DFT results

Crystal	Space group	Case	Functional	Remark	Result
TiC	Fm-3m	rhodium-on-carbon substitution, rich limits from the elemental reference phases or the onset of spontaneous vacancy formation, neglecting secondary compound phases	optB86b-vdW on r²SCAN geometries	not checked against measurements	solution energy (Ti-rich, Rh from bulk Rh) 4.21 eV; solution energy (C-rich, Rh from bulk Rh) 5.07 eV
ZrB2	P6/mmm	Ge on B's site	RPBE on r²SCAN geometries	not checked against measurements; may not be converged with the cell's size	solution energy (against bulk Ge and bulk B) 3.28 eV